PET-MAD-S 1.6+D3(BJ) (machine-learned potential) gives MgCd₃S₂Te₂ in Cm, No. 8 (remark: without LO-TO splitting) a highest Γ-point phonon frequency of 342 cm-1.